First-principles data

crystal, space group, method, result
Cs3TiBr7, P4/mbm, r2SCAN+rVV10, Cs 5p PDOS per atom integrated over occupied states 6.0; VBM-referenced center of mass of the occupied Cs 5p partial DOS -6.74 eV; Ti 3d PDOS per atom integrated over occupied states 2.5; Br 4p PDOS per atom integrated over occupied states 5.5; VBM-referenced center of mass of the occupied Br 4p partial DOS -1.45 eV
ScUCl6, C2/m, r2SCAN+rVV10 shifted to the HSE06 gap, calculated onset–gap separation (E_onset − E_gap) 0.00 eV; direct optical absorption onset E_onset at 10 μm⁻¹ 2.10 eV; absorption coefficient at 589 nm from direct transitions 11 per μm; ideal solar conversion efficiency of a 0.5 micron thick PV cell without phonon-assisted absorption 17.7 %